Computed values

With r²SCAN+rVV10, we obtain for KYPo2 (R-3m) a m$_h$* (ab plane) of 0.32 mₑ and an effective mass of holes in the c direction of 1.9 mₑ.
With r²SCAN+rVV10, we obtain for Cu$_2$PdF$_8$ (C2/m) a m$_h$* along b of 20 mₑ.
With r²SCAN+rVV10, we obtain for C$_{11}$H$_9$NO$_2$Se (P-1) a m$_h$* (3° from a) of 1.8 mₑ, a hole eff. mass (3° from ab-plane normal) of 24 mₑ and a m$_h$* (9° from b*) of 30 mₑ.
With r²SCAN+U+rVV10, we obtain for Cs$_3$SrMn$_2$Cl$_9$ (P-3m1) a m$_h$* (ab plane) of 6.6 mₑ and an effective mass of holes in the c direction of 20 mₑ.
Calculations on Fe3VSb2(PO4)6 (P1) with r²SCAN+U yield a hole effective mass m$_h$* at 3° to the [111] axis of 15 mₑ.
Calculations on CsMo(AsO4)2 (P-1) with r²SCAN+U yield a m$_h$* (4° from b*) of 3.4 mₑ and a m$_h$* (3° from a) of 5.7 mₑ.
Calculations on Sr3EuN2I2 (P3m1) with r²SCAN+rVV10 yield a m$_h$* (ab plane) of 46 mₑ.
With r²SCAN+rVV10, we obtain for CuInUSe$_3$ (Cmcm) a m$_h$* along b of 0.44 mₑ, an effective hole mass parallel to a of 0.53 mₑ and an effective mass of holes in the c direction of 1.0 mₑ.
Calculations on Cs3KSe4 (Immm) with r²SCAN+rVV10 yield a m$_h$* along b of 1.8 mₑ, an effective mass of holes in the c direction of 3.1 mₑ and an effective hole mass parallel to a of 5.2 mₑ.
Calculations on Rb$_2$Co$_2$PaO$_6$ (Cm) with r²SCAN+U yield a m$_h$* along b of 1.6 mₑ and a m$_h$* (3° from a) of 13 mₑ.
Calculations on K$_3$BrF$_6$ (P2$_1$/c) with r2SCAN meta-GGA yield a m$_h$* (2° from a) of 20 mₑ.
Calculations on Mg$_3$CrTa$_3$N$_8$ (R-3m) with r2SCAN meta-GGA yield a m$_h$* (ab plane) of 1.2 mₑ and an effective mass of holes in the c direction of 4.8 mₑ.
With r²SCAN+rVV10, we obtain for Sr$_5$Bi$_2$O$_2$ (P4/mmm) a m$_h$* (ab plane) of 0.23 mₑ and an effective mass of holes in the c direction of 0.83 mₑ.
Calculations on Ca$_2$BiNbO$_6$ (Cmc2$_1$) with r2SCAN meta-GGA yield an effective mass of holes in the c direction of 2.1 mₑ, a m$_h$* along b of 7.1 mₑ and an effective hole mass parallel to a of 17 mₑ.
Calculations on Rb$_3$SeF$_7$ (P4/mbm) with r2SCAN meta-GGA yield a m$_h$* (ab plane) of 20 mₑ and an effective mass of holes in the c direction of 8.9 mₑ.
With r2SCAN meta-GGA, we obtain for Na3Mg2IrO6 (C2/m) a m$_h$* along b of 1.6 mₑ and a m$_h$* (2° from a) of 3.8 mₑ.
With r2SCAN meta-GGA, we obtain for K$_2$AgAcF$_8$ (P-1) a m$_h$* (9° from a) of 24 mₑ and a hole eff. mass (11° from ab-plane normal) of 26 mₑ.
Calculations on silver fluorosilicate (C2/m) with r2SCAN meta-GGA yield a hole eff. mass (11° from ab-plane normal) of 7.5 mₑ, a m$_h$* along b of 16 mₑ and a m$_h$* (11° from a) of 21 mₑ.
Calculations on C$_8$H$_6$Cl$_2$LiN$_2$O$_5$ (P-1) with r²SCAN+rVV10 yield a [110] hole mass of 15 mₑ.
Calculations on C$_{12}$H$_8$Br$_2$O$_2$S (C2/c) with r²SCAN+rVV10 yield a m$_h$* along b of 1.6 mₑ and a hole effective mass m$_h$* at 29° to the [101] axis of 14 mₑ.
Calculations on Cs4Rb3AgF8 (C2/m) with r2SCAN meta-GGA yield an effective mass of holes in the c direction of 12 mₑ and a m$_h$* along b of 12 mₑ.
With r²SCAN+U, we obtain for Mn$_6$O$_7$F$_5$ (P1) a hole effective mass at 11° from the b axis of 1.2 mₑ and a hole effective mass at 11° from the normal to the bc plane of 2.2 mₑ.
Calculations on Ba$_6$RhP$_2$I$_3$ (C2/m) with r²SCAN+rVV10 yield a hole effective mass m$_h$* at 6° to the [10−1] axis of 3.6 mₑ, a m$_h$* along b of 9.2 mₑ and a [101] hole mass of 13 mₑ.
With r2SCAN meta-GGA, we obtain for BaAgF$_4$ (C2/c) an effective mass of holes in the c direction of 3.0 mₑ and a m$_h$* along b of 6.2 mₑ.